We ran CCSD(T)//ωB97X-D3(BJ) on the gas-phase dissociative ionization e⁻ + InMePh → InMe + Ph⁺ + 2 e⁻ (remark: not checked against measurements) and found that its thermochemical threshold at 0 K is 9.77 eV.

When an oxygen dopant on a nitrogen site in wurtzite AlN (space group P63mc, No. 186) (lowest-energy configuration for each charge state) is calculated with HSE06 hybrid DFT (remark: not checked against measurements), the relaxation volume for q = -1, E_F at the VBM is 5.2 Å³, the defect relaxation volume in charge state -1 at E_F = E_CBM is -1.8 Å³, the rate of change of the formation energy with equibiaxial tensile strain in (001), charge -1, Fermi level at the top of the valence band is -159 meV/%, the strain derivative of the defect formation energy for uniaxial stress along [100] (tensile strain positive), charge state -1, E_F at the VBM, minimum over defect orientations is -71 meV/% and the formation energy change per unit tensile strain under [100] uniaxial stress, highest value over orientations, q = -1, E_F at the valence band maximum is -27 meV/%.

We ran r2SCAN+rVV10 on the reaction O-H* + InMe3 → O-InMe2* + CH4 (first ligand exchange) on hydroxylated monoclinic HfO2(001), with 7.6 bridging OH per nm² (slab area 1.06 nm² per cell) and found that its post-reaction HOMO level of the slab relative to E_vac (any gaseous by-product removed) is -6.10 eV, its lowest unoccupied eigenvalue of the final-state slab (E_vac = 0, any gas-phase product removed) is -2.23 eV and its difference in surface-normal dipole per cell, reacted surface without any gaseous product minus the step's starting surface (positive towards the vacuum) is 0.05 e Å.

When a chlorine dopant on an oxygen site next to an oxygen interstitial in corundum (Al2O3) (in the q = -1 charge state) is calculated with r2SCAN meta-GGA, the Q_Al (Bader, single atom at r = 4.2 Å from the defect centre) is 2.51 e, the Q_O (Bader, single atom at r = 4.3 Å from the defect centre) is -1.67 e, the Q_Al (Bader, single atom at r = 4.8 Å from the defect centre) is 2.50 e, the Q_Al (Bader, single atom at r = 5.7 Å from the defect centre) is 2.49 e, the Q_O (Bader, single atom at r = 6.2 Å from the defect centre) is -1.66 e and the Q_O (Bader, single atom at r = 6.4 Å from the defect centre) is -1.66 e.